First-principles data

NaLiNb2O6 (R3, #146); HSE06@PBE; calculated smallest valence-to-conduction band gap at the same k-point: 6.051 eV
ordered ZnS0.5Se0.5 (P-4m2, #115); HSEsol; calculated smallest valence-to-conduction band gap at the same k-point: 2.494 eV